1. low-density non-crystalline InGaZnO$_{4}$ (mass density 5.53 g/cm³), O atom (bonded to 2 In, 1 Ga and 1 Zn; 3.01 Å from the defect) at interstitial H (charge +1; as a hydroxyl; nearest metals Zn at 2.4 Å, Ga at 2.6 Å, Ga at 2.6 Å, In at 3.1 Å and Zn at 3.2 Å): LAK on r2SCAN geometries (remark: such values missed their lab check; a learned potential made the glass) ¹⁷O QCC (C_Q) 2.82 MHz